## orthorhombic TaRuPtPd in Pmmm, neutral missing tantalum atom (v_Ta), 32-atom cell
PBEsol results
DOS near EF (about ±0.4 eV): 0.819 states/eV per atom

## Hf3TiBi4 in Pmmn
HSE06+D3(BJ) results
DOS near EF (about ±0.4 eV): 0.563 states/eV per atom

## monoclinic FeCoNi2B2 in Cm
r2SCAN+rVV10 results
DOS near EF (about ±0.4 eV): 0.671 states/eV per atom
spin polarization near EF: -60.30 %
highest spin moment of any atom: 2.570 μB

## trigonal Ba3InSb2O9 in P-3m1, cesium dopant on a barium site (Cs_Ba) (site 1 of 2), 11.1% Cs
r2SCAN+D3(BJ) results
DOS near EF (about ±0.4 eV): 0.040 states/eV per atom

## tetragonal BaCuAlSi2 in I-4m2, arsenic dopant on a silicon site (As_Si), 1 in 10
PBEsol results
DOS near EF (about ±0.4 eV): 0.344 states/eV per atom

## monoclinic Hf2TiSiGe in Cm
LAK results
DOS near EF (about ±0.4 eV): 0.557 states/eV per atom

## monoclinic NbVW2O10 in C2
PBEsol results
DOS near EF (about ±0.4 eV): 0.268 states/eV per atom
spin polarization near EF: 47.65 %
highest spin moment of any atom: 1.074 μB

## Si8CGe7 in Cm, neutral Si vacancy (site 5 of 6), 32-atom cell
PBEsol results
DOS near EF (about ±0.4 eV): 0.169 states/eV per atom

## tetragonal CuTiGe in I4/mmm, bismuth dopant on a germanium site (Bi_Ge), 1 in 18
PBEsol results
DOS near EF (about ±0.4 eV): 0.423 states/eV per atom

## Mg8LaZn4 in I4/mmm, Al substituting for Zn (site 1 of 2), 1 in 16
LDA results
remark: doubtful
DOS near EF (about ±0.4 eV): 0.304 states/eV per atom

## V2Ru in P-3m1, neutral V vacancy (next to 5 Ru and 9 V), 36-atom cell
r²SCAN results
remark: doubtful: the average over energy may be far from the value at the Fermi level itself, and can even change the other way
DOS near EF (about ±0.4 eV): 0.692 states/eV per atom

## MnZnGa2 in P4/mmm, Hg substituting for Zn, 1 in 8
HSE06 results
DOS near EF (about ±0.4 eV): 0.222 states/eV per atom
total magnetic moment per cell: 0.000 μB
highest spin moment of any atom: 4.186 μB

## tetragonal Ag15In4Sn in P4/mmm, neutral missing indium atom (v_In) (site 2 of 2), 40-atom cell
r²SCAN results
DOS near EF (about ±0.4 eV): 0.294 states/eV per atom

## trigonal V6Ge2P in P31m, neutral vanadium-on-germanium antisite defect, 27-atom cell
rev-vdW-DF2 results
DOS near EF (about ±0.4 eV): 0.793 states/eV per atom

## monoclinic CoNiAuAgSn4 in Cm
PBEsol results
DOS near EF (about ±0.4 eV): 0.548 states/eV per atom
polycrystalline shear modulus in the Voigt-Reuss-Hill approximation: 40.96 GPa
polycrystalline Young's modulus (Hill): 109.2 GPa
frequency of the highest optical mode at Γ in the computed cell: 234.6 1/cm
E_mix (ref. Ni2AuAgSn4 and Co2AuAgSn4, both C2/m): 1.545 meV per atom
Poisson's ratio from the Hill-averaged bulk and shear moduli: 0.333

## tetragonal Sr2Mg4Sn3Bi in P-4m2, neutral missing strontium atom (v_Sr), 30-atom cell
r2SCAN+SOC results
DOS near EF (about ±0.4 eV): 0.261 states/eV per atom